First-principles data

We ran PBEsol on r2SCAN geometries on a recoiling Sb atom in Sb2Te3 (tetradymite structure, bonded to 6 Te, 140-atom cell at 0 K, at r2SCAN+rVV10's lattice, kicked along [-0.07 1 -0.93 -0.04], 44° from pointing at a bonded neighbour, on a line that passes 2.0 Å from the Sb atom 3.8 Å ahead, one trajectory after a recoil of 9.95 eV) (remark: not checked against measurements) and found that its stored energy E_stored of the displacement damage after structural relaxation is 2.33 eV.